First-principles data

Fe4Co3Ni (Pmm2) (-2% biaxial strain in the (010) plane) was studied in SevenNet-l3i5 (machine-learned potential), where its strain energy equals 9.470 meV atom⁻¹ and its mean in-plane stress σ$_{∥}$ (positive = tensile) equals -6.692 GPa.

Within MACE-MPA-0 (machine-learned potential), Sn$_{2}$ZrTiO$_{6}$ (Pmm2) (uniaxial strain ∥ [001]: +2%) is found to have a strain energy of 0.523 meV atom⁻¹ and a tension-positive uniaxial stress of 0.592 GPa.

InGaAs$_{2}$ (R3m) (under biaxial strain of -4.5% in the (0001) plane, other dimensions fixed) was studied in GGA-PBE, where its strain energy equals 49.09 meV atom⁻¹ and its mean in-plane stress σ$_{∥}$ (positive = tensile) equals -7.176 GPa.

Within vdW-DF-cx, a 2D form of InSe (biaxial strain ε$_{∥}$ = -0.5%) is found to have a strain energy of 0.421 meV atom⁻¹ and an average in-plane stress σ$_{2D}$ (+ tensile, − compressive) of -0.354 N/m.

Within DFT-LDA, rutile (TiO$_{2}$) (biaxial ε$_{∥}$ = -1.5%, (100) plane) is found to have a strain energy of 4.236 meV atom⁻¹ and a mean in-plane stress σ$_{∥}$ (positive = tensile) of -4.553 GPa.

BiSb (P2/m) (+4.5% shear strain between [001] and [010]) was studied in DFT-LDA, where its strain energy equals 3.363 meV atom⁻¹ and its shearing stress equals 0.693 GPa.

Within PET-OMat-S+D3(BJ) (machine-learned potential), GeSi5N8 (Pm) (+2.4% biaxial strain in the (010) plane) is found to have a strain energy of 19.71 meV atom⁻¹ and a mean in-plane stress σ$_{∥}$ (positive = tensile) of 11.77 GPa.

Within Stillinger-Weber (force field), a sheet of W2Mo2S7Se (+2% biaxial strain in its plane) is found to have a strain energy of 9.741 meV atom⁻¹ and an average in-plane stress σ$_{2D}$ (+ tensile, − compressive) of 2.601 N/m.

Within CHGNet 0.3.0 (machine-learned potential), La$_{2}$Au$_{2}$SnAs (P-6m2) (biaxial ε$_{∥}$ = -3%, (0001) plane) is found to have a strain energy of 14.96 meV atom⁻¹ and a mean in-plane stress σ$_{∥}$ (positive = tensile) of -3.320 GPa.

RuCo$_{2}$NiSi$_{8}$ (Cm) (shear strain of +2.25% between the [010] and [001] directions) was studied in MACE-MPA-0 (machine-learned potential), where its strain energy equals 1.156 meV atom⁻¹ and its shearing stress equals 1.210 GPa.

Within GGA-PBE, Ag$_{2}$In (Pmm2) (biaxial ε$_{∥}$ = -1.2%, (100) plane) (remark: doubtful) is found to have a strain energy of 1.909 meV atom⁻¹.

Sn$_{4}$Si$_{4}$C$_{5}$Ge$_{3}$ (P3m1) (under biaxial strain of +2.4% in the (0001) plane, other dimensions fixed) was studied in rev-vdW-DF2 (remark: doubtful), where its strain energy equals 13.08 meV atom⁻¹.

Within PBE+D3, 2H-SiC (P63mc) (-1.5% uniaxial strain along [11-20]) is found to have a strain energy of 3.686 meV atom⁻¹ and a tension-positive uniaxial stress of -7.438 GPa.

Within AM05, CuAu-ordered InGaSb$_{2}$ (uniaxial strain ∥ [110]: +2%) is found to have a strain energy of 1.782 meV atom⁻¹ and a tension-positive uniaxial stress of 0.937 GPa.

Ga$_{3}$AlSb$_{3}$As (Amm2) (biaxial ε$_{∥}$ = -1.2%, (001) plane) was studied in DFT-LDA, where its strain energy equals 2.300 meV atom⁻¹ and its mean in-plane stress σ$_{∥}$ (positive = tensile) equals -1.169 GPa.

Within r²SCAN, Nb$_{2}$AsP (Cc) (biaxial ε$_{∥}$ = -1.6%, (001) plane) is found to have a strain energy of 10.03 meV atom⁻¹ and a mean in-plane stress σ$_{∥}$ (positive = tensile) of -5.657 GPa.

Within MACE-MPA-0 (machine-learned potential), HfGeO4 (Cmmm) (+0.75% uniaxial strain along [010]) is found to have a strain energy of 0.789 meV atom⁻¹ and a tension-positive uniaxial stress of 2.998 GPa.

Within PET-OMAD-S (machine-learned potential), ZnSnF$_{6}$ (Pm) (biaxial ε$_{∥}$ = -3%, (100) plane) is found to have a strain energy of 9.315 meV atom⁻¹ and a mean in-plane stress σ$_{∥}$ (positive = tensile) of -3.767 GPa.

NaCl (+2% strain along the [001] axis, no transverse cell relaxation) was studied in PET-MAD-S 1.6 (machine-learned potential), where its strain energy equals 1.511 meV atom⁻¹ and its tension-positive uniaxial stress equals 1.056 GPa.

BaAl4 (I4/mmm) (-4.5% biaxial strain in the (100) plane) was studied in PET-MAD-S 1.6 (machine-learned potential), where its strain energy equals 38.85 meV atom⁻¹ and its mean in-plane stress σ$_{∥}$ (positive = tensile) equals -6.419 GPa.

Within r²SCAN, RbPb$_{2}$PBr$_{2}$ (P-6m2) (biaxial ε$_{∥}$ = -1%, (0001) plane) is found to have a strain energy of 1.141 meV atom⁻¹ and a mean in-plane stress σ$_{∥}$ (positive = tensile) of -0.530 GPa.

SiO$_{2}$ (C2/c) (biaxial ε$_{∥}$ = -1.6%, (010) plane) was studied in Tersoff (force field), where its strain energy equals 3.058 meV atom⁻¹ and its mean in-plane stress σ$_{∥}$ (positive = tensile) equals -1.936 GPa.

Pb4SnSe5 (I4/mmm) (+0.8% uniaxial strain along [001]) was studied in PET-OMAD-S (machine-learned potential), where its strain energy equals 0.647 meV atom⁻¹ and its tension-positive uniaxial stress equals 0.921 GPa.

Within GGA-PBE, CdHgZnS$_{3}$ (P3m1) (under biaxial strain of +2% in the (0001) plane, other dimensions fixed) is found to have a strain energy of 6.655 meV atom⁻¹ and a mean in-plane stress σ$_{∥}$ (positive = tensile) of 2.311 GPa.

A 2D form of NbSSe (uniaxial strain of +1.5% in the sheet plane, transverse to the shortest primitive vector) was studied in CHGNet 0.3.0 (machine-learned potential), where its strain energy equals 0.640 meV atom⁻¹ and its σ$_{2D}$ (uniaxial, tensile positive) equals 0.412 N/m.

In$_{3}$AlAs$_{4}$ (Cm) (biaxial ε$_{∥}$ = -1%, (001) plane) was studied in PET-OMAD-S (machine-learned potential), where its strain energy equals 1.474 meV atom⁻¹ and its mean in-plane stress σ$_{∥}$ (positive = tensile) equals -0.899 GPa.

Within optB88-vdW, LiAuO (Fddd) (uniaxial strain ∥ [100]: -1.5%) (remark: doubtful: it relaxed to a cell whose proportions differ from the given one's by over 8%) is found to have a strain energy of 0.788 meV atom⁻¹ and a tension-positive uniaxial stress of -1.191 GPa.

Within GGA-PBEsol, cadmoselite (CdSe) (under biaxial strain of +1.6% in the (11-20) plane, other dimensions fixed) is found to have a strain energy of 4.313 meV atom⁻¹ and a mean in-plane stress σ$_{∥}$ (positive = tensile) of 1.735 GPa.

Cd3HgZn2S6 (Cm) (-1.2% uniaxial strain along [100]) was studied in PET-OMat-S (machine-learned potential), where its strain energy equals 0.647 meV atom⁻¹ and its tension-positive uniaxial stress equals -0.711 GPa.

Within PET-OMat-S (machine-learned potential), CuMnSb (I-4m2) (+1% uniaxial strain along [110]) is found to have a strain energy of 0.296 meV atom⁻¹ and a tension-positive uniaxial stress of 0.474 GPa.

WC-type NbN (P-6m2) (uniaxial strain ∥ [0001]: +0.5%) was studied in MACE-MPA-0 (machine-learned potential), where its strain energy equals 0.554 meV atom⁻¹ and its tension-positive uniaxial stress equals 3.262 GPa.

Within PET-OMat-S (machine-learned potential), HfZr$_{3}$N$_{4}$ (Cmmm) (under biaxial strain of +1.6% in the (010) plane, other dimensions fixed) is found to have a strain energy of 10.78 meV atom⁻¹ and a mean in-plane stress σ$_{∥}$ (positive = tensile) of 8.664 GPa.